Calculated properties

r2SCAN predicts that Ga$_{8}$N in I4/mmm, tetragonal has a density of states within about 0.4 eV of the Fermi energy of 0.329 states/eV per atom. PBEsol predicts that Bi replacing In (Bi$_{In}$) in antiperovskite La$_{3}$InO (1 out of 8) (remark: doubtful) has a density of states within about 0.4 eV of the Fermi energy of 0.762 states/eV per atom. TASK gives a neutral C-site vacancy (V$_{C}$) (site 1 of 2) in Ti$_{4}$C$_{3}$O in Cmmm, orthorhombic (calculated in a cell of 32 atoms) a density of states within about 0.4 eV of the Fermi energy of 0.323 states/eV per atom. PBEsol gives a neutral Ta-site vacancy (V$_{Ta}$) (site 1 of 2) in ZrTa$_{3}$C$_{4}$ in I4/mmm, tetragonal (calculated in a cell of 40 atoms) a density of states within about 0.4 eV of the Fermi energy of 0.264 states/eV per atom. PBEsol predicts that a neutral Ni-site vacancy (V$_{Ni}$) (10-fold site) in Ni$_{8}$Sn$_{2}$Sb in Immm, orthorhombic (calculated in a cell of 33 atoms) has a density of states within about 0.4 eV of the Fermi energy of 0.804 states/eV per atom. BEEF-vdW predicts that Ta replacing Mo (Ta$_{Mo}$) in Mo$_{2}$Si in I4/mcm, tetragonal (1 out of 16) has a density of states within about 0.4 eV of the Fermi energy of 0.758 states/eV per atom. BEEF-vdW gives MoPt$_{6}$Ni$_{5}$ in Cmmm, orthorhombic a density of states within about 0.4 eV of the Fermi energy of 1.200 states/eV per atom, a spin polarization P close to the Fermi level of -25.23 % and a maximum site-projected spin moment of 0.533 Bohr magnetons. vdW-DF2 predicts that ScZrSi in P4/nmm, tetragonal has a density of states within about 0.4 eV of the Fermi energy of 0.806 states/eV per atom. HSE06 predicts that Ga replacing Sn (Ga$_{Sn}$) in Ba$_{5}$In$_{2}$Sn in Fmmm, orthorhombic (1 out of 4) has a density of states within about 0.4 eV of the Fermi energy of 0.844 states/eV per atom. PBEsol gives P replacing C (P$_{C}$) in Sc$_{3}$InC in R$\bar{3}$m, rhombohedral (1 out of 7) a density of states within about 0.4 eV of the Fermi energy of 0.320 states/eV per atom. EV93 gives infinite-layer CaFeO$_{2}$ in P4/mmm, tetragonal a density of states within about 0.4 eV of the Fermi energy of 0.655 states/eV per atom, a spin polarization P close to the Fermi level of -99.75 % and a maximum site-projected spin moment of 3.618 Bohr magnetons. r2SCAN predicts that K substituting for Ba in BaMgSnAs2 in Cc (1 in 6) has a density of states within about 0.4 eV of the Fermi energy of 0.121 states/eV per atom. optPBE-vdW gives neutral interstitial O (O$_{i}$) in SrZn$_{3}$Ga$_{2}$ in P6/mmm, hexagonal (calculated in a cell of 36 atoms) a density of states within about 0.4 eV of the Fermi energy of 0.329 states/eV per atom. r2SCAN gives Co replacing Pd (Co$_{Pd}$) (site 2 of 3) in Hf$_{4}$RhPd$_{3}$ in Pm, monoclinic (1 out of 12) a density of states within about 0.4 eV of the Fermi energy of 0.701 states/eV per atom. N12 predicts that Pd$_{2}$CoNi$_{3}$Sn$_{8}$ in P1, triclinic has a density of states within about 0.4 eV of the Fermi energy of 0.482 states/eV per atom. PBEsol gives neutral antisite Pd on the Ag sublattice (Pd$_{Ag}$) (8-fold site) in PdAgO$_{3}$ in Cmmm, orthorhombic (calculated in a cell of 30 atoms) (remark: doubtful: the average over energy may be far from the value at the Fermi level itself, and can even change the other way) a density of states within about 0.4 eV of the Fermi energy of 0.417 states/eV per atom. rev-vdW-DF2 predicts that Co replacing Pd (Co$_{Pd}$) (next to 2 Au and 10 Pd) in Pd$_{7}$Au in Fm$\bar{3}$m, cubic (dopant: Co, 14.3%) has a density of states within about 0.4 eV of the Fermi energy of 1.442 states/eV per atom and a maximum site-projected spin moment of 2.117 Bohr magnetons. HSE06 gives N replacing O (N$_{O}$) (site 3 of 4) in SrLaTi$_{2}$O$_{6}$ in Pmn2$_{1}$, orthorhombic (1 out of 24) a density of states within about 0.4 eV of the Fermi energy of 0.216 states/eV per atom. PBEsol gives IrCo$_{5}$Al$_{2}$ in Amm2, orthorhombic a density of states within about 0.4 eV of the Fermi energy of 1.283 states/eV per atom, a spin polarization P close to the Fermi level of -59.18 % and a maximum site-projected spin moment of 1.420 Bohr magnetons. PBEsol predicts that Sr$_{2}$Ni$_{2}$SnSi$_{3}$ in Cm, monoclinic has a density of states within about 0.4 eV of the Fermi energy of 0.449 states/eV per atom and an enthalpy of mixing ΔH$_{mix}$ from the Cmcm end members SrNiSi$_{2}$ and SrNiSn$_{2}$ of 27.36 meV/atom. r2SCAN gives Zn replacing Pd (Zn$_{Pd}$) (site 4 of 4) in RhPt$_{4}$Pd$_{7}$ in P$\bar{3}$m1, trigonal (dopant: Zn, 14.3%) a density of states within about 0.4 eV of the Fermi energy of 1.317 states/eV per atom. HSE06 gives Ir replacing Pd (Ir$_{Pd}$) in SrPdPO$_{5}$ in C2/c, monoclinic (1 out of 4) a density of states within about 0.4 eV of the Fermi energy of 0.005 states/eV per atom, a total spin magnetic moment of the cell of 1 Bohr magnetons and a maximum site-projected spin moment of 0.315 Bohr magnetons. MVS gives P substituting for C (site 1 of 2) in Ti4C3Sb in P63/mmc (16.7% P) a density of states within about 0.4 eV of the Fermi energy of 0.429 states/eV per atom. optPBE-vdW gives Ni substituting for Au (site 2 of 3) in Y2Au4ZnGa3 in C222 (1 in 12) a density of states within about 0.4 eV of the Fermi energy of 0.508 states/eV per atom. optPBE-vdW gives a neutral Au vacancy in Sr2IrAuIn4 in Amm2 (32-atom cell) a density of states within about 0.4 eV of the Fermi energy of 0.513 states/eV per atom. optB88-vdW gives Ge$_{6}$Si$_{3}$C in Cm, monoclinic a density of states within about 0.4 eV of the Fermi energy of 0.056 states/eV per atom. LDA gives a neutral Sn vacancy in Ag2SnSbTe4 in P2/m (32-atom cell) a density of states within about 0.4 eV of the Fermi energy of 0.449 states/eV per atom. PBEsol predicts that Zn replacing Ga (Zn$_{Ga}$) (site 2 of 3) in Ba$_{2}$In$_{3}$Ga$_{4}$Sn in C222, orthorhombic (1 out of 12) has a density of states within about 0.4 eV of the Fermi energy of 0.314 states/eV per atom. GAM gives a neutral Sr-site vacancy (V$_{Sr}$) in SrIrZnGa in R3m, rhombohedral (calculated in a cell of 32 atoms) a density of states within about 0.4 eV of the Fermi energy of 0.495 states/eV per atom. HSE12s gives a neutral La-on-Au antisite in LaYAuZn in F-43m (32-atom cell) a density of states within about 0.4 eV of the Fermi energy of 0.713 states/eV per atom. r2SCAN gives Ti$_{2}$Ni$_{3}$ in C2/m, monoclinic a density of states within about 0.4 eV of the Fermi energy of 0.804 states/eV per atom. SOGGA11 gives Hf$_{6}$NO in R$\bar{3}$, rhombohedral a density of states within about 0.4 eV of the Fermi energy of 0.525 states/eV per atom.